Simulation summary

GeC in P-6m2 | PBEsol+D3(BJ) | atomic volume: 11 A^3/atom
AuCu6Si in P-6m2, No. 187 | PET-MAD-S 1.6 (machine-learned potential) | atomic volume: 12 A^3/atom
In3GaS3Se3 in R3, No. 146, -3% biaxial strain in the (0001) plane | PBEsol | atomic volume: 22 A^3/atom
HfGaAl in P4/nmm | r2SCAN | atomic volume: 17 A^3/atom
Cu2CdSiSSe3 in Cm, No. 8 | LDA | atomic volume: 21 A^3/atom
NbWMo4 in Cmmm | r2SCAN | atomic volume: 16 A^3/atom
CdSiAsN in I212121, No. 24 | r2SCAN | atomic volume: 18 A^3/atom
BeInAlSe4 in I-4, No. 82 | MACE-MPA-0 (machine-learned potential) | atomic volume: 25 A^3/atom